DFT results

Compound	Space group	Theory	Result
francium ruthenium chloride FrRuCl6	R-3m, No. 166	r2SCAN+rVV10	shortest Ru–Cl distance 2.30 Å; shortest Fr–Cl distance 3.78 Å
Sc3MgGa12 intermetallic	P4/mmm, No. 123	r²SCAN	NN Ga–Ga separation 2.87 Å; shortest Sc–Ga distance 2.88 Å; shortest Mg–Ga distance 2.89 Å
MnIr2Ga8 intermetallic	C2/m, No. 12	r²SCAN	shortest Mn–Ga distance 2.34 Å; shortest Ir–Ga distance 2.45 Å
Pt2TiIn intermetallic	Pmmn, No. 59	r²SCAN	shortest Pt–Ti distance 2.75 Å; shortest Pt–In distance 2.81 Å
cobalt nickel antimonide CoNi2Sb6	P-31m, No. 162	r²SCAN	shortest Ni–Sb distance 2.52 Å; shortest Co–Sb distance 2.54 Å
C10H23NO4	P-1, No. 2	r2SCAN+rVV10	shortest H–O distance 0.97 Å; shortest C–H distance 1.08 Å; NN C–C separation 1.39 Å; shortest C–N distance 1.49 Å
Pd2Pt5Al intermetallic	Pbam, No. 55	r²SCAN	shortest Pt–Al distance 2.69 Å; shortest Pd–Pt distance 2.71 Å
barium nickel phosphide BaNi10P6	Cmce, No. 64	r²SCAN	shortest Ni–P distance 2.19 Å; shortest Ba–P distance 3.23 Å
calcium vanadium fluoride Ca4VF10	C2/m, No. 12	r2SCAN+U	shortest V–F distance 2.14 Å; shortest Ca–F distance 2.29 Å
MgBr2·9H2O	C2/c, No. 15	r2SCAN+rVV10	shortest O–H distance 0.97 Å; shortest Mg–O distance 2.02 Å; shortest H–Br distance 2.27 Å
cesium thallium vanadium sulfide CsTlVS3	P-1, No. 2	r2SCAN+rVV10	shortest V–S distance 2.15 Å; shortest Tl–S distance 2.95 Å; shortest Cs–S distance 3.50 Å
Pa3Pu2O9	I-4m2	r2SCAN+U	shortest Pa–O distance 2.26 Å; shortest Pu–O distance 2.38 Å